DFT results

Crystal & Symmetry & Functional & Remark & Result \\
\hline
YNbO4 & Cmmm & MVS & - & hole mass (harmonic mean over directions) 2.252 m_e \\
Cd2BeZnS3Se & Pm & mBJ & - & hole mass (harmonic mean over directions) 0.576 m_e \\
InAlB2N4 & Pm & PBEsol & - & hole mass (harmonic mean over directions) 0.669 m_e; shear modulus (Hill average) 124.9 GPa; Young's modulus (Hill average) 318.7 GPa; Poisson's ratio (Hill average) 0.276; longitudinal speed of sound in a polycrystal 8.923 km/s \\
SrSnN2 & I-42d & PBEsol & - & hole mass (harmonic mean over directions) 0.610 m_e \\
NaScCuAgCl6 & R3 & PBEsol & doubtful & hole mass (harmonic mean over directions) 2.937 m_e \\
Zr2TiS5Se & Cm & vdW-DF-cx & - & hole mass (harmonic mean over directions) 0.366 m_e \\
ZnMg4Se2Te3 & I-4m2 & r2SCAN & - & hole mass (harmonic mean over directions) 0.537 m_e \\
AgCuCdSiS4 & I-4 & AK13 & - & hole mass (harmonic mean over directions) 0.942 m_e \\
In3P2As & P63mc & LDA & doubtful: the gap is so narrow that the bands may be inverted & hole mass (harmonic mean over directions) 0.065 m_e \\
Ba2ZrPbO6 & I4/m & LDA & doubtful & hole mass (harmonic mean over directions) 2.675 m_e \\
Sn3O2I2 & C2/m & r2SCAN+rVV10 & - & hole mass (harmonic mean over directions) 0.421 m_e \\
KBaI3 & Cmcm & r2SCAN+rVV10+SOC & - & hole mass (harmonic mean over directions) 0.964 m_e \\
CdGaAlSSe3 & P1 & WC & - & hole mass (harmonic mean over directions) 0.509 m_e \\
Mg2SiSe4 & I-42m & PBEsol & doubtful & hole mass (harmonic mean over directions) 0.829 m_e \\
MgMn3STe3 & Amm2 & r2SCAN & not the ground state & hole mass (harmonic mean over directions) 0.310 m_e; largest spin moment on one atom 4.559 μB \\
CsRbNaP & P63mc & r2SCAN & doubtful & hole mass (harmonic mean over directions) 1.340 m_e \\
Mg2Zn4SeTe5 & P3m1 & TASK & - & hole mass (harmonic mean over directions) 0.392 m_e \\
BaCu2SiS4 & I-42m & mTASK & doubtful & hole mass (harmonic mean over directions) 0.916 m_e \\
BaCd2C3N6 & C2/m & PBEsol & - & hole mass (harmonic mean over directions) 0.918 m_e; shear modulus (Hill average) 19.96 GPa; Young's modulus (Hill average) 55.15 GPa; highest zone-centre vibration of the computed cell 2040 cm⁻¹; energy of mixing from CdCN2 and BaCN2 in the R-3m structure 8.817 meV/atom; Poisson's ratio (Hill average) 0.382 \\
RbLiCdO2 & P3m1 & vdW-DF-cx & - & hole mass (harmonic mean over directions) 1.013 m_e \\
Pb2TiSnO6 & P4mm & WC & - & hole mass (harmonic mean over directions) 0.675 m_e \\
ZrAs2O6F2 & P-3m1 & AK13 & doubtful & hole mass (harmonic mean over directions) 3.017 m_e \\
Rb2PdF3Cl & Amm2 & PBEsol & doubtful & hole mass (harmonic mean over directions) 1.979 m_e \\
Li2ZnSnSeTe3 & Cm & r2SCAN & - & hole mass (harmonic mean over directions) 0.522 m_e \\
Lu2AsPO8 & I-4m2 & r2SCAN & - & hole mass (harmonic mean over directions) 3.904 m_e; shear modulus (Hill average) 72.02 GPa; Young's modulus (Hill average) 187.4 GPa; highest zone-centre vibration of the computed cell 1035 cm⁻¹; energy of mixing from LuPO4 and LuAsO4 in the I41/amd structure 6.686 meV/atom; Poisson's ratio (Hill average) 0.301 \\
Zn2GeSiN4 & I-4 & PBEsol+U & doubtful & hole mass (harmonic mean over directions) 1.310 m_e \\
MgHgZn2S4 & I-42m & r2SCAN & - & hole mass (harmonic mean over directions) 0.463 m_e \\
In2TiF6 & C2/m & WC & - & hole mass (harmonic mean over directions) 0.689 m_e \\
SrZnOTe & P63mc & r2SCAN & - & hole mass (harmonic mean over directions) 0.345 m_e \\
Li12Sb3As & Pm-3m & r2SCAN & - & hole mass (harmonic mean over directions) 0.307 m_e; energy of mixing from Li3Sb and Li3As in the Fm-3m structure 7.735 meV/atom \\
Cu3VS3Te & R3m & LDA+U & - & hole mass (harmonic mean over directions) 0.518 m_e; shear modulus (Hill average) 26.35 GPa; Young's modulus (Hill average) 66.52 GPa; elastic constant C11 78.71 GPa; elastic constant C12 27.17 GPa \\
Li3Ag2AuF6 & C2/m & AK13 & doubtful & hole mass (harmonic mean over directions) 1.031 m_e \\